Simulation summary

1. C₁₃H₁₃NO₂S (P2₁, monoclinic): r2SCAN+rVV10 m*_h,b 6.7 m0, m_h* (3° from a) 6.8 m0
2. Mn₂Ru₃Al (Cmmm, orthorhombic): DFT-r2SCAN worst-axis resistivity scaling figure of merit ρ_0 × λ 24.7 ×10⁻¹⁶ Ω m²